DFT results

Formula	Symmetry	System	Method	Remark	Result
TiAl3	No. 139	Ag incorporated on the Al sublattice (Ag_Al), lowest-energy inequivalent site, rich limits bounded by the elemental phases or spontaneous vacancy formation, competing compounds not considered	RPBE on r2SCAN geometries	not checked against measurements	heat of solution of bulk silver at the Ti-rich limit 0.48 eV; heat of solution of bulk silver at the Al-rich limit 1.00 eV
bare Ru(0001)	-	reaction [C6H5N]H* + Ta(NMe2)5 → [C6H5N]Ta(NMe2)4* + HNMe2 (Ta(NMe2)5 = pentakis(dimethylamido)tantalum) at a full inhibitor layer of aniline (bound by aniline → C6H6N* + ½ H2; 1.9 per nm²), 1.57 nm² cell, gas at 10 Pa	transition-state theory on rev-vdW-DF2//r2SCAN+rVV10	not checked against measurements; with estimated vibrations	log10 of the forward rate constant from the adsorbed state (s⁻¹) at 250 °C -0.4
formation of YF(OH)(OOH)(H2O) and Y(OH)3(H2O) from H2O2 and Y(OH)2(OYF(OH)(H2O))(H2O) in aqueous solution	-	undissociated solutes at 1 mol L⁻¹ in pure water, no explicit solvent molecules	ωB97M-V/C-PCM//B3LYP-D4	checked against only a few measurements	Gibbs free energy change for the reaction at 25 °C 30.2 kJ mol⁻¹
MoSi2	-	step along [1-10] on the (110) surface, C11b structure, unreconstructed, one layer high, from the vicinal (2 2 -1) surface with terraces 15.6 Å wide, second lowest-energy edge termination in PBEsol at midway chemical potentials, whose least coordinated atom is Si with 5 neighbours, stoichiometric	r2SCAN+rVV10 on rescaled PBEsol geometries	such dipoles came out smaller than the few measured ones	electric dipole moment of one repeat length of step (positive for work function change ΔΦ < 0) -0.296 D
amorphous InGaZnO4 (cooled at 270 K/ps)	-	In atom (bonded to 6 O; 3.59 Å from the defect) at interstitial H (charge -1; as H on metal; nearest metals Zn at 1.6 Å, In at 1.8 Å, Ga at 2.5 Å, Zn at 3.0 Å and In at 3.2 Å)	r²SCAN	not checked against measurements; a learned potential made the glass; usually not the lowest form at this charge; without the cell's charged background, about 0.2 eV higher per unit of positive charge; with the core hole its sign may differ	initial-state In 1s binding energy relative to the average for indium in the defect-free film -0.14 eV; In 1s binding energy shift without final-state effects, relative to the same atom in the absence of the defect -0.10 eV
Ti4P3	No. 220	crystal structure from r2SCAN	r2SCAN + Boltzmann transport with a constant mean free path	this method missed its lab check	apparent carrier concentration from the magnitude of the mean Hall coefficient at 295 K 1.79 ×10²² cm⁻³; Hall mobility per nanometre of carrier mean free path (T = 295 K) 2.14 cm²/Vs
Cl-covered Mo(100) at a coverage of 20.2 Cl atoms/nm², starting from the clean surface	-	removal of one surface atom as MoCl5(g), periodic surface cell, 0.79 nm² in area	r2SCAN+rVV10	not checked against measurements; a rebuilt layer, which a real surface needn't reach; an upper bound; r2SCAN+rVV10's magnetism here may be an artefact	removal energy of the most easily removed site found, with surface species providing any ligands 3.00 eV
TaN	No. 187	freestanding 0.73-nm-thick (11-20)-oriented thin film, number of atomic layers N = 5	r²SCAN	this method missed its lab check on elements' work functions; magnetic here, unlike the bulk, perhaps spuriously	work function Φ 4.33 eV
α-cristobalite SiO2(101) with 4.9 single silanols per nm²	-	reaction O-HfCl3* + OH → O-HfCl2(OH)* + Cl (ligand's substitution by a radical; following O-H* + HfCl4 → O-HfCl3* + HCl; the grafted Hf is bonded to one O and one OH of the surface), 1.63 nm² cell	rev-vdW-DF2//r2SCAN+rVV10	not checked against measurements	reaction energy after desorption of the gaseous product, relative to the separated reactants -0.60 eV; energy of reaction from isolated reactants to adsorbed products, before any product desorbs -1.00 eV; ΔE_des of the gaseous product 0.40 eV
4H-SiC	P63mc	interstitial O, 4H polytype, charge +1, spin 1/2, about Cs symmetry, nucleus: O with 1 C at 1.39 Å and 2 Si at 1.76 Å, part of the defect, 1.39 Å from the atom with the most spin	PBEsol on HSE06 geometries	-	isotropic ¹⁷O hyperfine constant A_iso 0.12 MHz; electron–nuclear dipolar coupling constant T for ¹⁷O (A∥ = A_iso + 2T) -9.47 MHz; ¹⁷O NQCC 9.52 MHz; net spin within the atom's Voronoi cell 0.052 electrons
gaseous MoF4(NH2)⁺	-	cation of: amidotetrafluoromolybdenum	ωB97M-V//ωB97X-D3(BJ)	-	ground-state spin multiplicity (2S + 1) 1
gas-phase dissociative electron attachment e⁻ + InH(NEt2) → InH + NEt2⁻	-	-	ωB97M-V//ωB97X-D3(BJ)	not checked against measurements	0 K thermochemical threshold energy 0.37 eV
rutile TiO2 with 3 Ga for Ti and 3 Ta for Ti in 8 formula units	-	one quasi-random cell, stress-free, space group Imm2, the ideal rutile cell's axes a ≤ b, single domain at 0 K and fixed strain	PBEsol	the same calculation in r2SCAN+rVV10 missed its lab check; the cell is polar, so this may be a frozen ferroelectric's response; its symmetry isn't settled; undoped rutile TiO2 comes out much too soft	relative permittivity εr in the b direction from the D–E chord between ±1 MV/cm 63.3; change in polarization along b on applying 1 MV/cm 5.52 μC/cm²; b-axis energy storage density (ESD) at 1 MV/cm 2.58 J/cm³
amorphous In-Ga-Zn oxide (In:Ga:Zn = 5:1:6)	-	Ga atom (bonded to 4 O; 2.87 Å from the defect) at interstitial H (charge +1; as a hydroxyl; nearest metals Zn at 2.2 Å, Zn at 2.5 Å, In at 2.6 Å, In at 2.7 Å and Ga at 2.9 Å)	LAK on r2SCAN geometries	such values missed their lab check; a learned potential made the glass	C_Q(⁷¹Ga) 9.0 MHz
pair of neutral H and He atoms in vacuum	-	lowest-energy electronic solution found, head-on encounter, energy as ECM	scalar-relativistic CCSD(T)	not checked against measurements	minimum internuclear distance at a collision energy of 1 eV 1.246 Å; minimum internuclear distance at a collision energy of 3 eV 0.857 Å; minimum internuclear distance at a collision energy of 10 eV 0.4783 Å; minimum internuclear distance at a collision energy of 30 eV 0.2844 Å; minimum internuclear distance at a collision energy of 100 eV 0.1502 Å; minimum internuclear distance at a collision energy of 300 eV 0.0712 Å
reaction Cu(dmap)2* → Cu(dmap)* + dmap* on Cu(111)	-	dmap: 1-dimethylamino-2-propoxide	harmonic transition-state theory on RPBE//rev-vdW-DF2	the saddle has no imaginary mode on a rigid slab	log10 of the forward rate constant in s⁻¹ at 200 °C 5.8; log10 of the forward rate constant in s⁻¹ at 300 °C 6.9; log10 of the forward rate constant in s⁻¹ at 400 °C 7.7; log10 of the reverse rate coefficient in s⁻¹ per surface site at 300 °C, for unit coverages of the reacting species 6.4; common logarithm of the reaction probability per molecule striking the surface from the gas at 300 °C -11.7
the reaction C2H6* → C2H5* + H* on Ni-terminated δ-Ni2Si(100) (axes b < a < c)	-	-	optB88-vdW//rev-vdW-DF2	the same calculation in rev-vdW-DF2 missed its lab check	barrier height from the adsorbed reactant to the transition state 0.88 eV; transition-state level on the energy profile, with the gas-phase reactant as zero 0.47 eV
ZrO2 in the polar orthorhombic phase (space group Pca2_1, No. 29) with uncompensated V_O on 3.12% of O sites	-	(111) film under -2% biaxial epitaxial strain, Zr32O62 cell	r2SCAN+rVV10	not checked against measurements	mean static dielectric constant at fixed strain 23.8; static relative permittivity εr along the film normal at constant strain 25.2; orientationally averaged ε∞ 5.51; static k value along the long a-axis at fixed strain 20.7; static dielectric constant along b at fixed strain 24.8; static dielectric constant along the polar c axis at fixed strain 26.0
CsGa7	No. 166	crystal structure from r2SCAN	r2SCAN + Boltzmann transport with a constant relaxation time	this method missed its lab check on Hall coefficients for a constant mean free path; a component's sign depends on the scattering that is assumed; so anisotropic that a polycrystal's value can lie far from the mean	ordinary RH (B ∥ a, B → 0, 295 K) -43.4 ×10⁻¹⁰ m³/C; weak-field ordinary Hall constant at 295 K for a c-axis field (positive if hole-like) 22.2 ×10⁻¹⁰ m³/C; low-field ordinary Hall constant at 295 K, averaged over field directions (positive if hole-like) -21.5 ×10⁻¹⁰ m³/C
monoclinic HfO2	-	Si incorporated on the Hf sublattice (Si_Hf), most favourable atomic arrangement for each defect charge	HSE06	the supercell may bias an open shell's anisotropy; it may have changed its form; not checked against measurements	Fermi level above EV at which the stable charge state changes between 0 and -1, with -2% biaxial strain in the (001) plane 5.287 eV
the gas-phase reaction Ti(OEt)4 + H2S → Ti(OEt)3(SH) + EtOH	-	-	r2SCAN-D4//PBE0-D3(BJ)	not checked against measurements; the saddle lies below the separated products; the barrier from the reactants' complex may be much higher	enthalpy of activation at 298 K (one step, relative to separated reactants) 10.0 kJ mol⁻¹
Si adatom on CsCl-type RuAl(110), one per surface cell	-	periodic surface cell of 101 Å²	r2SCAN + Boltzmann transport	this method missed its lab check on pure metals	complement of the specularity parameter, 1 - p (0 for specular scattering) 0.548; thickness-normalized surface resistivity contribution, Δρ·t per surface, thick film, current-direction average 5.98 μΩ cm nm; resistivity size-effect coefficient per surface, Δρ × t, thick-film limit, transport along [001] 1.98 μΩ cm nm; resistivity size-effect coefficient per surface, Δρ × t, thick-film limit, transport along [1-10] 9.97 μΩ cm nm; cross section for diffuse scattering per defect 13.8 Å²; defect contribution to resistivity times film thickness, relative to the clean surface and normalized to 1 defect/nm² 1.50 μΩ cm nm
MnP-type NiSi	Pnma	Sb on Si's site	RPBE	not checked against measurements	relaxation volume 11.1 Å³; dE_f/dε for biaxial strain in the (001) plane, tension positive -146 meV/%; dE_f/dε (uniaxial stress ∥ [100], tensile ε > 0) -31 meV/%
TaSi2	No. 180	vacancy-assisted Ti migration, Ta-site species + V_Ta pair, chemical-potential range cut off by elemental precipitation or spontaneous vacancies, stability against other compounds not imposed	r²SCAN	this method missed its lab check; an upper bound; diffusion in real samples may be far faster	Ta-rich activation energy for diffusion via equilibrium vacancies 9.07 eV; Si-rich activation energy for diffusion via equilibrium vacancies 7.70 eV
amorphous phase of In-Ga-Zn-O with 3:1:2 cation stoichiometry	-	Zn atom (bonded to 5 O; to 4 O without the defect; 2.54 Å from the defect) at interstitial H (charge +1; as a hydroxyl; nearest metals In at 2.5 Å, Zn at 2.5 Å, Zn at 2.5 Å, Ga at 2.7 Å and Ga at 3.0 Å)	LAK on r2SCAN geometries	such values missed their lab check; a learned potential made the glass	⁶⁷Zn quadrupolar coupling constant C_Q -10.8 MHz
gaseous AlMe2(iBu)	-	name: isobutyldimethylaluminium	ωB97X-D3(BJ)	-	charge on the Al atom from Hirshfeld population analysis (HPA) 0.56 e; Hirshfeld group charge of each methyl ligand -0.20 e; Hirshfeld charge on the isobutyl ligand -0.17 e
organosilicate glass (SiCOH) with CH2 as a quarter of its bridges (modelled as Si32C16O48H32)	-	one He atom, at one cell's bottleneck, in a ring of 8 Si, 2 C and 6 O atoms, centred 1.22 Å from the nearest atom of the undisturbed glass, closest contact He to H 2.13 Å	rev-vdW-DF2 on r2SCAN+rVV10 geometries	not checked against measurements; the glass is a bond-switching model	activation energy for permeation, from the gas phase to the top of the easiest path through the glass 0.23 eV; overall diffusion barrier along the optimal minimum-energy path (MEP) through the glass, referenced to the lowest-energy site 0.27 eV
O vacancy holding two H in amorphous In-Ga-Zn oxide (In:Ga:Zn = 1:1:4)	-	avg. over sites	DD-PBE0	a learned potential made the glass; not checked against measurements; a larger cell would probably lower r2SCAN's barrier at some sites	lowest single-step barrier for H2 formation from two metal-bound H atoms in charge state 0 1.69 eV
the reaction WOF2* → WF2* + O* on Si-terminated tetragonal WSi2(112)	-	-	rev-vdW-DF2	this method missed its lab check	barrier height from the adsorbed reactant to the transition state 0.77 eV; transition-state level on the energy profile, with the gas-phase reactant as zero -2.70 eV
BaAg2Ge2	No. 139	crystal structure from r2SCAN	LAK + Boltzmann transport with a constant relaxation time	the same calculation in r2SCAN missed its lab check on Hall coefficients for a constant mean free path	ordinary RH (B ∥ a, B → 0, 295 K) 0.111 ×10⁻¹⁰ m³/C; weak-field ordinary Hall constant at 295 K for a c-axis field (positive if hole-like) -0.485 ×10⁻¹⁰ m³/C; low-field ordinary Hall constant at 295 K, averaged over field directions (positive if hole-like) -0.087 ×10⁻¹⁰ m³/C
gaseous AlH2(OtBu)⁻	-	doublet, anion of: (tert-butoxo)dihydridoaluminium	ωB97X-D3(BJ)	the ion is at best metastable	shortest center-to-ligand Al-H distance 1.633 Å; maximum centre-to-ligand Al–H distance 1.645 Å; Al–O separation 1.780 Å; ∠H–Al–H 112 deg; narrowest H–Al–O angle 108 deg; largest H–Al–O bond angle 110 deg
F-terminated Si(100)-(2×1) (one F per dimer atom)	-	C atom (in C5H13AlO; bonded to H, O and 2 C) of reacted AlMe2(OiPr) (turned into C5H13AlFO (with F from the slab, on Si)), coverage 0.85 × 10¹⁴ cm⁻²	r2SCAN ΔSCF on r2SCAN+rVV10 geometries	its lab check passed, but had no case like this; other products may be lower; less sure, as electrons probably drifted into a level that the hole pulls down	EB(C 1s) (adsorbate-free surface E_vac = 0, calibrated to one experimental line) 292.84 eV